First-principles data

compound & symmetry & system & functional & remark & result \\
\hline
Ru₃Nb & - & (0001) film, approximately 9 Å thick, with Co on the outermost Ru sites & r2SCAN meta-GGA & doubtful & density of states within about 0.2 eV of the Fermi level 0.690 states/eV per atom \\
AuMgBa & P4/nmm & (100) facet, 13.4 Å thick & r2SCAN meta-GGA & doubtful & density of states within about 0.2 eV of the Fermi level 0.809 states/eV per atom \\
GaPt₂Fe & I4/mmm & (100) facet, 5.8 Å thick & DFT (PBEsol) & - & density of states within about 0.2 eV of the Fermi level 0.744 states/eV per atom; spin polarisation near the Fermi level -54.40 %; largest spin moment on one atom 3.159 μB \\
La3Pd2CuIn3 & P-62m & (10-10) surface, 19.7 Å film & r²SCAN+SOC & - & density of states within about 0.2 eV of the Fermi level 0.680 states/eV per atom \\
rock-salt indium arsenide & Fm3̄m & (110) facet, 8.0 Å thick & DFT (PBEsol) & - & density of states within about 0.2 eV of the Fermi level 0.416 states/eV per atom \\
Ti₅Se₄ & I4/m & (101) facet, 12.9 Å thick & HSE06 hybrid DFT & - & density of states within about 0.2 eV of the Fermi level 0.527 states/eV per atom \\
InCuPdHf & F4̄3m & - & r2SCAN meta-GGA & - & density of states within about 0.2 eV of the Fermi level 0.362 states/eV per atom; mean Fermi velocity 5.494 10⁵ m/s \\
CuZr₄As & P4/mcc & (101) facet, 6.2 Å thick & DFT (PBEsol) & - & density of states within about 0.2 eV of the Fermi level 1.272 states/eV per atom \\
Pd₂HfSi₂ & I4/mmm & (100) facet, 7.8 Å thick & WC & - & density of states within about 0.2 eV of the Fermi level 0.626 states/eV per atom \\
Pd₂Pt₃ & - & (110) film, ~8 Å thick ({100} of the parent cubic lattice), outermost Pd replaced by Ni & DFT-LDA & - & density of states within about 0.2 eV of the Fermi level 1.942 states/eV per atom; spin polarisation near the Fermi level -19.00 %; largest spin moment on one atom 0.752 μB \\
Ni₇Pt₃ & Pmm2 & (110) facet, 6.3 Å thick & HISS & doubtful: the cells may be in different spin or electronic states, so their differences needn't come from the stated change & density of states within about 0.2 eV of the Fermi level 0.227 states/eV per atom; spin polarisation near the Fermi level 2.06 %; largest spin moment on one atom 1.506 μB \\
BiNiZr & Cmcm & - & r²SCAN+D3(BJ) & - & density of states within about 0.2 eV of the Fermi level 0.550 states/eV per atom \\
Ba3SnCl2 & Immm & - & r2SCAN meta-GGA & - & density of states within about 0.2 eV of the Fermi level 0.198 states/eV per atom \\
Ti2CoGa3 & P63/mmc & (10-10) surface, 8.7 Å film & HSE06 hybrid DFT & - & density of states within about 0.2 eV of the Fermi level 0.264 states/eV per atom; spin polarisation near the Fermi level 19.88 %; largest spin moment on one atom 1.631 μB \\
Sn₂Au₃Sb & - & (110) film, around 13 Å in thickness, indices relative to the ordered structure's axes, outermost Sn exchanged for Si & HSE06 hybrid DFT & doubtful & density of states within about 0.2 eV of the Fermi level 0.337 states/eV per atom \\
SnInPd₄Ca₂ & P3̄m1 & (101̄0) facet, 11.8 Å thick & rMS-RPBEl & - & density of states within about 0.2 eV of the Fermi level 0.513 states/eV per atom \\
ZnSc₄ & I4/mmm & (101) facet, 6.4 Å thick & r2SCAN meta-GGA & - & density of states within about 0.2 eV of the Fermi level 1.581 states/eV per atom \\
Zr3Cu4Al2 & C2/m & (100) surface, 8.7 Å film & DFT-LDA & - & density of states within about 0.2 eV of the Fermi level 0.819 states/eV per atom \\
TaAuAg & P4/nmm & (110) surface, 4.0 Å film & r2SCAN meta-GGA & - & density of states within about 0.2 eV of the Fermi level 0.537 states/eV per atom \\
CuNb₂ & P4/nmm & (100) facet, 8.1 Å thick & DFT (PBEsol) & - & density of states within about 0.2 eV of the Fermi level 0.852 states/eV per atom \\
Hf₂YN₃ & - & (11-20) film, ~10 Å thick, indexed on the ordered crystal's axes & SG4 & - & density of states within about 0.2 eV of the Fermi level 0.447 states/eV per atom \\
NiPd₂Co & R3m & (112̄0) facet, 4.0 Å thick & DFT-LDA & - & density of states within about 0.2 eV of the Fermi level 1.692 states/eV per atom; spin polarisation near the Fermi level -77.93 %; largest spin moment on one atom 2.061 μB \\
BaYBi & I4/mmm & (001) surface, 9.1 Å film & r2SCAN meta-GGA & - & density of states within about 0.2 eV of the Fermi level 1.535 states/eV per atom \\
AgAu₂Mg₂ & P4/mbm & (101) facet, 11.9 Å thick & r²SCAN+SOC & - & density of states within about 0.2 eV of the Fermi level 0.314 states/eV per atom \\
Sr₄Ba₃ & I4/mmm & (101) facet, 4.7 Å thick & HSE06 hybrid DFT & doubtful & density of states within about 0.2 eV of the Fermi level 1.185 states/eV per atom \\
Ga₂BaSi₂ & Cmcm & (110) facet, 11.9 Å thick & BEEF-vdW & doubtful & density of states within about 0.2 eV of the Fermi level 0.314 states/eV per atom \\
Ga₃FeNb₂ & P6₃/mmc & (101̄0) facet, 4.4 Å thick & DFT (PBEsol) & - & density of states within about 0.2 eV of the Fermi level 0.729 states/eV per atom; spin polarisation near the Fermi level 13.38 %; largest spin moment on one atom 1.516 μB \\
PtRhW & Imm2 & (100) facet, 4.1 Å thick & r2SCAN meta-GGA & - & density of states within about 0.2 eV of the Fermi level 0.891 states/eV per atom \\
NiTaP & Pnma & (100) facet, 12.1 Å thick & r2SCAN meta-GGA & - & density of states within about 0.2 eV of the Fermi level 0.543 states/eV per atom \\
Ga₅Hf₂ & P4/mbm & (100) facet, 14.0 Å thick & r2SCAN meta-GGA & - & density of states within about 0.2 eV of the Fermi level 0.640 states/eV per atom \\
Hf₃Sc₂YN₆ & C2/m & (010) facet, 9.6 Å thick & r2SCAN meta-GGA & - & density of states within about 0.2 eV of the Fermi level 0.479 states/eV per atom \\
Ga₂Pd₇Sc & I4/mmm & - & r²SCAN+SOC & - & density of states within about 0.2 eV of the Fermi level 0.170 states/eV per atom \\